Simulation summary

Compound	Case	Method	Remark	⁶⁷Zn quadrupole coupling constant (C_Q) [MHz]
amorphous InGaZnO<sub>4</sub> generated with a cooling rate of 3 K/ps	Zn atom (bonded to 5 O at 1.97 to 2.13 Å), defect-free, melt-quenched sample 4	r2SCAN with semicore states	such values missed their lab check; a learned potential made the glass; the sign means little, as η is near 1	13.0